{"formula": "tetragonal Mo5W4", "sg": "I4/mmm", "xc": "r2SCAN+SOC", "density of states within about 0.2 eV of the Fermi level [states/eV per atom]": 0.481}